DFT results

DFT (r2SCAN) run on SiO2 on a Si(001) substrate, Si dangling bond (backed by three Si, a centre of the Pb family) near the interface, 0.9 Å into the Si from interface 1, total charge -1, reaction: Si-H + H in a bond of the channel → bare Si + H2 (remark: one path at one site in one model; the bonds that change differ from those named; the same calculation in HSE06 missed its lab check) finished: activation energy of the reverse reaction = 0.52 eV
RPBE run on a Si dangling bond (backed by three C) near the interface of Al2O3 on 4H-SiC(0001), 0.8 Å into the 4H-SiC from interface 1, the Si face, (0001), of 4H-SiC against Al2O3, total charge 0, reaction: Si• + HCl → Si-Cl + H (remark: one path at one site in one model; a doubtful saddle; no saddle lies above both ends; the path dips below its end; not checked against measurements) finished: activation energy of the reverse reaction = 0.60 eV